{"compound": "Ni₂AuCu₈", "system": "(001) thin film, thickness ≈ 11 Å, indices referred to the ordered cell", "method": "HSE03", "E_vac − EF [eV]": 4.30}